Calculated properties

formula  system  functional  remark  initial-state Ga 1s binding-energy shift (relative to its element's mean in the defect-free film) [eV]  initial-state Ga 1s binding-energy shift (relative to the same atom without the defect) [eV]
a-InGaZnO4  Ga atom (bonded to 4 O; 3.95 Å from the defect) at an O vacancy holding two H (charge 0; as two H on metals; the missing O was bonded to 1 Ga and 2 Zn; nearest metals Zn at 1.5 Å, Zn at 2.7 Å, Zn at 2.8 Å, Zn at 3.5 Å and Ga at 3.5 Å)  r2SCAN meta-GGA  not checked against measurements; a learned potential made the glass; the structure isn't a minimum in HSE06; includes a lasting rearrangement of the glass; with the core hole its sign may differ  -0.31  -0.28